Computed values

According to r²SCAN+rVV10, pyrite-type ZnS₂ has a formation energy per atom of -0.54 eV atom⁻¹.